Simulation summary

Q: What does HSE06 on r2SCAN geometries give for a Ga atom (bonded to 4 O; 2.77 Å from the defect) at interstitial H (charge -1; as H on metal; nearest metals Ga at 1.5 Å, Ga at 2.8 Å, Ga at 3.0 Å, Ga at 3.3 Å and In at 3.4 Å) in amorphous oxide of In and Ga in the atomic ratio 1:2 (remark: such values missed their lab check; a learned potential made the glass; usually not the lowest form at this charge)?
A: The quadrupole interaction constant C_Q of the ⁷¹Ga nucleus is 20.9 MHz.

Q: What does HSE06 on r2SCAN geometries give for a Ga atom (bonded to 4 O at 1.81 to 1.94 Å) in amorphous oxide of In and Ga in the atomic ratio 1:5 (defect-free quenched configuration #7) (remark: such values missed their lab check; a learned potential made the glass)?
A: The quadrupole interaction constant C_Q of the ⁷¹Ga nucleus is 17.5 MHz.